First-principles data

With r²SCAN, we obtain for RbKAgF6 [Cm] a crystal density of 4.06 g cm⁻³, an E_hull (compound itself excluded from the hull) of 3 meV atom⁻¹ and an atomization energy per atom of 3.10 eV per atom.

Calculations on BaCrSb3 [Cmcm] with GGA-PBE yield a crystal density of 6.01 g cm⁻³, an E_hull (compound itself excluded from the hull) of 117 meV atom⁻¹, an atomization energy per atom of 3.15 eV per atom and a N(EF) of 0.36 per eV per atom.